cubic Ca2Sn (Fm-3m)
functional: HSE
remark: without LO-TO splitting
maximum zone-center phonon frequency (no LO-TO splitting): 176 cm⁻¹

Ag2HgSnSeS3 (Cm)
functional: HSE
theoretical energy gap: 0.8 eV

Ni4Nb4SiGe3 (I4mm, no. 107)
functional: MACE-MPA-0 (machine-learned potential)
atomic volume: 14 Å^3/atom

NbMo (Fd-3m, no. 227)
functional: PBEsol+DMFT
theoretical energy gap: 0.0 eV